Simulation summary

We ran PET-MAD-S 1.6 (machine-learned potential) on W3NbC4 (Amm2) and found that its GH is 209.7 GPa, its E_VRH is 510.3 GPa, its isotropic Poisson ratio (VRH) is 0.217, its polycrystalline longitudinal sound velocity is 6.595 km s⁻¹, its aggregate shear-wave velocity VS is 3.966 km s⁻¹ and its elastic Debye temperature θD is 591.2 K.

We ran GGA-PBEsol on rhombohedral Hg₇S₄Se₃ (R3m) and found that its GH is 14.89 GPa, its E_VRH is 41.02 GPa, its second-order elastic constant C11 is 76.86 GPa, its second-order elastic constant C12 is 48.79 GPa, its second-order elastic constant C13 is 40.35 GPa and its second-order elastic constant C33 is 88.42 GPa.

We ran PET-OMat-S (machine-learned potential) on tetragonal Cr₂Zn (I4/mmm) (remark: not the ground state; doubtful: the cell is unstable against strain in DFT) and found that its GH is 40.35 GPa, its E_VRH is 53.51 GPa, its second-order elastic constant C11 is 71.55 GPa, its second-order elastic constant C12 is -63.06 GPa, its second-order elastic constant C13 is 2.07 GPa and its second-order elastic constant C33 is 128.7 GPa.

When ZrTa2Ge2Si4 (C222) is calculated with MACE-MPA-0 (machine-learned potential), the GH is 119.4 GPa, the E_VRH is 297.1 GPa, the isotropic Poisson ratio (VRH) is 0.244, the polycrystalline longitudinal sound velocity is 6.469 km s⁻¹, the aggregate shear-wave velocity VS is 3.764 km s⁻¹ and the elastic Debye temperature θD is 498.0 K.

When AgAlTe2 (I-42d) is calculated with r²SCAN, the GH is 17.79 GPa, the E_VRH is 47.43 GPa, the second-order elastic constant C11 is 63.60 GPa, the second-order elastic constant C12 is 38.60 GPa, the second-order elastic constant C13 is 40.56 GPa and the second-order elastic constant C33 is 60.19 GPa.

When MoWFe8 (Cmmm) is calculated with PET-OMat-S (machine-learned potential), the GH is 75.01 GPa, the E_VRH is 198.4 GPa, the highest Γ-point phonon frequency of the simulation cell is 283.9 cm⁻¹, the E_mix (ref. MoFe₄ and WFe₄, both I4/mmm) is -0.123 meV per atom, the isotropic Poisson ratio (VRH) is 0.322 and the polycrystalline longitudinal sound velocity is 5.412 km s⁻¹.

When tetragonal LGSe (P-4m2) is calculated with GGA-PBEsol, the GH is 16.93 GPa, the E_VRH is 44.72 GPa, the second-order elastic constant C11 is 90.58 GPa, the second-order elastic constant C12 is 13.31 GPa and the second-order elastic constant C13 is 28.85 GPa.

When Y2BiSbTe6 (Pm) is calculated with GGA-PBEsol, the GH is 17.90 GPa, the E_VRH is 47.40 GPa, the isotropic Poisson ratio (VRH) is 0.324, the polycrystalline longitudinal sound velocity is 3.195 km s⁻¹ and the aggregate shear-wave velocity VS is 1.631 km s⁻¹.

When hexagonal Ir₅In (P-62m) is calculated with PET-OMAD-S (machine-learned potential), the GH is 115.0 GPa, the E_VRH is 303.0 GPa, the second-order elastic constant C11 is 448.3 GPa, the second-order elastic constant C12 is 182.8 GPa, the second-order elastic constant C13 is 184.7 GPa and the second-order elastic constant C33 is 483.6 GPa.

We ran PET-OMat-S+D3(BJ) (machine-learned potential) on triclinic Hg₂SbI₂ (P-1) and found that its GH is 7.23 GPa, its E_VRH is 18.85 GPa and its isotropic Poisson ratio (VRH) is 0.303.

When tetragonal CuSc₂ZrO (P4/mmm) is calculated with MACE-MPA-0 (machine-learned potential), the GH is 53.82 GPa, the E_VRH is 138.6 GPa, the second-order elastic constant C11 is 164.8 GPa, the second-order elastic constant C12 is 77.19 GPa, the second-order elastic constant C13 is 77.61 GPa and the second-order elastic constant C33 is 186.1 GPa.

We ran PET-MAD-S 1.6 (machine-learned potential) on monoclinic Au₁₀ZnAg (C2/m) and found that its GH is 19.42 GPa, its E_VRH is 55.11 GPa, its highest Γ-point phonon frequency of the simulation cell is 148.4 cm⁻¹, its E_mix (ref. Au₅Ag and Au₅Zn, both Cmmm) is 0.925 meV per atom, its isotropic Poisson ratio (VRH) is 0.419 and its polycrystalline longitudinal sound velocity is 2.863 km s⁻¹.

When triclinic Cu₂HgBr₂ClI (P1) is calculated with GFN1-xTB (tight binding), the GH is 8.51 GPa, the E_VRH is 22.17 GPa, the highest Γ-point phonon frequency of the simulation cell is 241.6 cm⁻¹, the E_mix (ref. Cu₂HgBr₃I and Cu₂HgCl₃I, both P1) is -1.977 meV per atom, the isotropic Poisson ratio (VRH) is 0.302 and the polycrystalline longitudinal sound velocity is 2.386 km s⁻¹.

When monoclinic Cu₂CdGeTeSSe₂ (Cm) is calculated with GGA-PBEsol, the GH is 24.44 GPa, the E_VRH is 65.17 GPa, the highest Γ-point phonon frequency of the simulation cell is 329.7 cm⁻¹, the E_mix (ref. Cu₂CdGeS₂Se₂ and Cu₂CdGeTe₂Se₂, both Fmm2) is -0.457 meV per atom, the isotropic Poisson ratio (VRH) is 0.334 and the polycrystalline longitudinal sound velocity is 4.145 km s⁻¹.

We ran MACE-MPA-0 (machine-learned potential) on tetragonal MnFe₂Pd (I4/mmm) (remark: not the ground state; doubtful: it relaxed to a cell whose proportions differ from the given one's by over 8%) and found that its GH is 77.62 GPa, its E_VRH is 197.4 GPa, its second-order elastic constant C11 is 245.7 GPa, its second-order elastic constant C12 is 129.9 GPa, its second-order elastic constant C13 is 104.5 GPa and its second-order elastic constant C33 is 165.6 GPa.

When tetragonal Cu₂TlBSe₄ (I-4) is calculated with PET-OMAD-S (machine-learned potential), the GH is 27.48 GPa, the E_VRH is 72.92 GPa, the highest Γ-point phonon frequency of the simulation cell is 510.2 cm⁻¹, the E_mix (ref. CuBSe₂ and CuTlSe₂, both I-42d) is 34.92 meV per atom, the isotropic Poisson ratio (VRH) is 0.327 and the polycrystalline longitudinal sound velocity is 4.015 km s⁻¹.